DFT results

Calculations on In4Ga2N3As3 (space group #156) with DFT-PBEsol yield a N(E) within ~0.4 eV of EF of 0.155 states/eV per atom.